Simulation summary

YbIn3 (Pm-3m), (111) surface, 13.2 Å film by r²SCAN+SOC -> calculated electronic band gap 0.00 eV